r2SCAN predicts that chromium at the (202̄1)[12̄10] symmetric tilt grain boundary in hcp ruthenium (Γ = 1/0.72 atoms/nm²) (remark: only its sign was checked against measurements; the host has moments that may be an artifact) has a solute-induced change in the work of separation per solute atom in the Rice-Wang model, lowest-energy site on either fracture surface (negative = embrittling) of -0.25 eV and a change in the Griffith work of interfacial separation due to the solute (most stable site on either fracture surface) of -0.06 J/m².
RPBE predicts that Ru at the Σ5 (001) twist grain boundary in fcc Ir (one solute atom per 0.74 nm²) (remark: only its sign in r2SCAN was checked against measurements) has a solute-induced change in the work of separation per solute atom in the Rice-Wang model, lowest-energy site on either fracture surface (negative = embrittling) of -0.03 eV.
PBEsol predicts that Sb at the coincidence interface of Mo(110) with TiN(001) (one solute atom per 0.84 nm², matched at 12:10 surface cells, rotated by 26.2°, TiN strained by -1.9% and -4.1%) (remark: the same calculation in r2SCAN missed its lab check; an idealized interface, with no sites tried inside the TiN; the fracture surfaces are metastable) has a Rice-Wang strengthening energy per solute atom (positive = strengthening, negative = embrittling), solute remaining on the TiN surface of 0.75 eV.
RPBE predicts that phosphorus on Ir sites in the IrAl(110) / Ta-terminated WC-type TaN(0001) coincidence interface (one solute atom per 1.14 nm², with TaN strained -0.4% and -4.2% to fit a 9:16 surface-cell match at 5.9° rotation) (remark: the same calculation in r2SCAN missed its lab check; an idealized interface, with no sites tried inside the TaN; the conductor would break within itself first) has a Rice-Wang strengthening energy per solute atom (positive = strengthening, negative = embrittling), solute remaining on the IrAl surface of -0.33 eV.
r2SCAN gives Al substituting for Mo at the coincidence interface of tetragonal MoSi₂(110) with Ru(0001) (1.24 nm² of interface per solute atom, supercell with 7:19 surface cells, rotation angle 4.2°, in-plane strains in Ru of 1.6% and 1.3%) (remark: this method missed its lab check; an idealized interface, with no sites tried inside the Ru; a lower structure may exist; a lower, rearranged form isn't counted; the conductor would break within itself first) a Rice-Wang strengthening energy per solute atom (positive = strengthening, negative = embrittling), solute remaining on the MoSi₂ surface of -0.85 eV and a ΔW_sep/A, solute on the MoSi₂ fracture surface of -0.11 J/m².
RPBE gives B solute at a Σ7 (111) twist boundary in fcc Cu (Γ = 1/1.16 atoms/nm²) (remark: only its sign in r2SCAN was checked against measurements) a solute-induced change in the work of separation per solute atom in the Rice-Wang model, solute staying where cleavage leaves it (negative = embrittling) of 0.96 eV.
RPBE predicts that S at the coincidence interface of Ru(0001) with Ta-terminated WC-type TaN(0001) (one solute atom per 1.01 nm², matched at 16:13 surface cells, rotated by 13.9°, TaN strained by 2.2% and 2.2%) (remark: the same calculation in r2SCAN missed its lab check; an idealized interface, with no sites tried inside the TaN; the conductor would break within itself first) has a Rice-Wang strengthening energy per solute atom (positive = strengthening, negative = embrittling), solute remaining on the TaN surface of -4.24 eV.
RPBE predicts that Bi at the Σ5 (001) twist grain boundary in bcc Mo (one solute atom per 0.99 nm²) (remark: only its sign in r2SCAN was checked against measurements) has a solute-induced change in the work of separation per solute atom in the Rice-Wang model, solute staying where cleavage leaves it (negative = embrittling) of -2.31 eV.
r2SCAN predicts that Al substituting for Mo at the coincidence interface of tetragonal MoSi₂(110) with Si-terminated 3C-SiC(111) (one solute atom per 0.71 nm², with SiC strained -2% and -2.3% to fit a 4:9 surface-cell match at 0.1° rotation) (remark: this method missed its lab check; an idealized interface, with no sites tried inside the SiC; includes a transfer of charge that parted faces wouldn't have) has a Rice-Wang strengthening energy per solute atom (positive = strengthening, negative = embrittling), solute remaining on the SiC surface of -1.03 eV and a ΔW_sep/A, solute on the SiC fracture surface of -0.23 J/m².
PBEsol predicts that N at the Σ5 (210)[001] symmetric tilt grain boundary in fcc Au (one solute atom per 0.76 nm²) (remark: only its sign in r2SCAN was checked against measurements) has a solute-induced change in the work of separation per solute atom in the Rice-Wang model, lowest-energy site on either fracture surface (negative = embrittling) of -0.80 eV.
r2SCAN gives interfacial Ru in the Mo(110)/N-TaN(0001) coincidence interface (N-terminated TaN, WC structure type) (one solute atom per 1.05 nm², with TaN strained 1.4% and -0.7% to fit a 15:14 surface-cell match at 0.4° rotation) (remark: this method missed its lab check; an idealized interface, with no sites tried inside the TaN; the fracture surfaces are metastable) a Rice-Wang strengthening energy per solute atom (positive = strengthening, negative = embrittling), solute remaining on the TaN surface of 0.88 eV and a ΔW_sep/A, solute on the TaN fracture surface of 0.13 J/m².
PBEsol predicts that Ti substituting for Si at the Σ3 (112)[1-10] symmetric tilt grain boundary in fluorite CoSi2 (one solute atom per 1.04 nm²) (remark: not checked against measurements; the fracture surfaces are metastable) has a solute-induced change in the work of separation per solute atom in the Rice-Wang model, lowest-energy site on either fracture surface (negative = embrittling) of -0.49 eV.
PBEsol predicts that H at the W(001)/TiN(001) coincidence interface (one solute atom per 0.80 nm², with TiN strained -0.2% and -0.2% to fit a 8:9 surface-cell match at 45° rotation) (remark: the same calculation in r2SCAN missed its lab check; an idealized interface, with no sites tried inside the TiN) has a ΔW_sep per solute atom (Rice-Wang), solute on the W fracture surface, negative for embrittlement of -0.63 eV.
rev-vdW-DF2 predicts that P_Si at the coincidence interface of Pnma NiSi(010) with a graphene bilayer (one solute in every 1.13 nm², 4:21 surface cells coincident, 12.6° twist, graphene lattice strained by 2.4% and 1%) (remark: the same calculation in r2SCAN missed its lab check; an idealized interface, with no sites tried inside the graphene) has a Rice-Wang strengthening energy per solute atom (positive = strengthening, negative = embrittling), solute remaining on the NiSi surface of 0.01 eV.
r2SCAN gives Ru substituting for W at the coincidence interface of tetragonal WSi2(110) with Ta-terminated WC-type TaN(0001) (one solute atom per 0.71 nm², matched at 4:9 surface cells, rotated by 0.2°, TaN strained by 3.1% and 2.3%) (remark: this method missed its lab check; an idealized interface, with no sites tried inside the TaN; the host has moments that may be an artifact; the conductor would break within itself first) a Rice-Wang strengthening energy per solute atom (positive = strengthening, negative = embrittling), solute remaining on the TaN surface of 1.79 eV and a ΔW_sep/A, solute on the TaN fracture surface of 0.40 J/m².
PBEsol predicts that Bi at the coincidence interface of Cu(111) with cubic (3C) SiC(111) terminated by Si (one solute atom per 0.72 nm², with SiC strained -1.4% and -1.4% to fit a 13:9 surface-cell match at 13.9° rotation) (remark: the same calculation in r2SCAN missed its lab check; an idealized interface, with no sites tried inside the SiC; the conductor would break within itself first; includes a transfer of charge that parted faces wouldn't have) has a Rice-Wang strengthening energy per solute atom (positive = strengthening, negative = embrittling), solute remaining on the SiC surface of -3.66 eV.
r2SCAN gives Ta at the Ir/SiO₂ coincidence phase boundary, (111) plane of Ir against the O-terminated (0001) plane of α-quartz SiO₂ (one solute atom per 0.83 nm², with SiO₂ strained -0.4% and -0.4% to fit a 13:4 surface-cell match at 13.9° rotation) (remark: this method missed its lab check; an idealized interface, with no sites tried inside the SiO2; the partner has distorted; may depend strongly on the coverage; the fracture surfaces are metastable; the bare oxygen-rich face may have a lower form) a ΔW_sep per solute atom (Rice-Wang), solute on the Ir fracture surface, negative for embrittlement of 1.90 eV and a segregation-induced change in ideal work of fracture per unit area, solute ending up on the Ir fracture surface of 0.37 J/m².
r2SCAN gives Se solute atom at a CSL interface of Cu(111) and Ru(0001) (0.72 nm² of interface per solute atom, supercell with 13:12 surface cells, rotation angle 16.1°, in-plane strains in Ru of -2.7% and -2.7%) (remark: this method missed its lab check; an idealized interface, with no sites tried inside the Ru; the conductor would break within itself first) a ΔW_sep per solute atom (Rice-Wang), solute on the Ru fracture surface, negative for embrittlement of -2.88 eV and a segregation-induced change in ideal work of fracture per unit area, solute ending up on the Ru fracture surface of -0.64 J/m².
r2SCAN gives Cu_Si substitution at the coincidence-site-lattice interface between tetragonal MoSi₂(110) and β-Si₃N₄(0001) (one solute atom per 0.53 nm², with Si₃N₄ strained 3.1% and 2.8% to fit a 3:1 surface-cell match at 29.9° rotation) (remark: this method missed its lab check; an idealized interface, with no sites tried inside the Si3N4; the fracture surfaces are metastable) a Rice-Wang strengthening energy per solute atom (positive = strengthening, negative = embrittling), solute remaining on the MoSi₂ surface of -1.00 eV and a ΔW_sep/A, solute on the MoSi₂ fracture surface of -0.30 J/m².
r2SCAN gives interfacial Hf in the coincidence cell of Cu(111) on Ta-terminated trigonal Ta₂N(0001) (one solute atom per 0.72 nm², with Ta₂N strained -1.2% and -1.2% to fit a 13:9 surface-cell match at 13.9° rotation) (remark: this method missed its lab check; an idealized interface, with no sites tried inside the Ta2N; the conductor would break within itself first) a ΔW_sep per solute atom (Rice-Wang), solute on the Cu fracture surface, negative for embrittlement of 0.07 eV and a segregation-induced change in ideal work of fracture per unit area, solute ending up on the Cu fracture surface of 0.02 J/m².
PBEsol gives Mo substituting for Al at the Σ11 (113)[1-10] symmetric tilt grain boundary in L12 Al3Sc (one solute atom per 1.11 nm²) (remark: not checked against measurements) a solute-induced change in the work of separation per solute atom in the Rice-Wang model, lowest-energy site on either fracture surface (negative = embrittling) of 0.24 eV.
r2SCAN gives Mg substituting for Ti at the (113) twin boundary in C54 TiSi2 (one solute atom per 0.72 nm², with a the shortest axis and c the longest) (remark: not checked against measurements; the fracture surfaces are metastable) a solute-induced change in the work of separation per solute atom in the Rice-Wang model, lowest-energy site on either fracture surface (negative = embrittling) of -1.40 eV, a change in the Griffith work of interfacial separation due to the solute (most stable site on either fracture surface) of -0.31 J/m² and a ΔE_seg,surf vs substitutional site in bulk TiSi₂, most stable site on either fracture surface, negative if bound of -2.76 eV.
r2SCAN gives interstitial F at the coincidence interface of tetragonal MoSi2(110) with N-terminated TiN(111) (one solute atom per 0.71 nm², matched at 4:9 surface cells, rotated by 0.1°, TiN strained by 0.9% and 0.6%) (remark: this method missed its lab check; an idealized interface, with no sites tried inside the TiN; the fracture surfaces are metastable) a Rice-Wang strengthening energy per solute atom (positive = strengthening, negative = embrittling), solute remaining on the MoSi₂ surface of -2.08 eV and a ΔW_sep/A, solute on the MoSi₂ fracture surface of -0.47 J/m².
r2SCAN predicts that Sb at the coincidence interface of Mo(110) with bcc Ta(110) (one solute atom per 0.63 nm², matched at 9:8 surface cells, rotated by 19.5°, Ta strained by 1.1% and 1.1%) (remark: this method missed its lab check; an idealized interface, with no sites tried inside the Ta; an atom of the conductor has entered the other material) has a ΔW_sep per solute atom (Rice-Wang), solute on the Mo fracture surface, negative for embrittlement of -3.46 eV and a segregation-induced change in ideal work of fracture per unit area, solute ending up on the Mo fracture surface of -0.88 J/m².
PBEsol predicts that In at the Cu(001)/TiN(001) coincidence interface (one solute atom per 0.83 nm², with TiN strained 1.5% and 1.5% to fit a 13:9 surface-cell match at 33.7° rotation) (remark: the same calculation in r2SCAN missed its lab check; an idealized interface, with no sites tried inside the TiN) has a Rice-Wang strengthening energy per solute atom (positive = strengthening, negative = embrittling), solute remaining on the TiN surface of 1.34 eV.